First-principles data

[HSE06-D3(BJ)//r2SCAN+rVV10] aminated monoclinic HfO2(001), with 3.8 bridging NH2 and 3.8 bridging OH per nm², reaction [C6H5N]H* + HfCl4 → [C6H5N]HfCl3* + HCl at a full inhibitor layer of aniline (bound by aniline + NH2* → C6H6N* + NH3; 3.8 per nm²), less one molecule per cell,, 1.06 nm² cell (remark: not checked against measurements; from a constrained structure, not a true saddle; the slab has a lower form; the true top may be higher): ETS relative to the separated reactants = -0.74 eV, activation barrier from the adsorbed state = 1.50 eV
[rev-vdW-DF2//r2SCAN+rVV10] bare TiN(100), hydridodimethylaluminium adsorbed on a full inhibitor layer of butanethiol (bound by BuSH → C4H9S* + ½ H2; 5.6 per nm²), 1.78 nm² cell (remark: not checked against measurements; its electronic state is in doubt; the reference layer relaxed to a lower form): adsorption energy of the intact molecule, negative when bound = -0.32 eV